Computed values

[HSE] monoclinic InGaZnO₄ [P2/m, no. 10], Al-vacancy pair (Al_{Zn}–V_{Zn}), Ga and Zn ordered in rows, charge 0, spin 1/2, about C1 symmetry, nucleus: Ga with 4 O at 1.87 to 1.88 Å, 2.36 Å from the atom with the most spin (remark: this charge is never the stable one): quadrupole coupling eQVzz/h of ⁶⁹Ga = -10.9 MHz, field-gradient asymmetry η = 0.58, net spin on the atom (in its Voronoi cell) = -0.006 electrons, net s spin on the atom (in its PAW sphere) = -0.004 electrons, net p spin on the atom (in its PAW sphere) = -0.006 electrons, net d spin on the atom (in its PAW sphere) = 0.002 electrons
[HSE06 ΔSCF on r2SCAN+rVV10 geometries] amorphous SiO₂ with a surface OH density of 4.1 nm⁻², C atom (in a molecule with no bond to the surface; bonded to 3 H and C; one of 2 alike) of intact adsorbed SiMe3(NEt2), θ = 0.69 nm⁻² (remark: not checked against measurements; one small patch, and a learned potential made the glass; the surface is metastable, as it has a lower form; at best metastable, as a reacted form is lower): core-level C 1s binding-energy shift (relative to C bonded to 3 H and C in gaseous SiMe3(NEt2)) = 0.48 eV
[rev-vdW-DF2] N2 adsorbed on Ru(0001) precovered with 5.9 NH per nm², 1.02 nm² cell: net Bader charge on the adsorbate = -0.31 e, work function change on adsorption = 0.33 eV, highest harmonic wavenumber of the adsorbate = 2079 cm-1
[r2SCAN+rVV10] bare W(110), reaction Ru(dmbd)(CO)3 → Ru(dmbd)(CO)2* + CO* (Ru(dmbd)(CO)3 = tricarbonyl(2,3-dimethylbutadiene)ruthenium), 1.13 nm² cell (remark: not checked against measurements): reaction energy (from the separated reactants to the adsorbed products) = -5.56 eV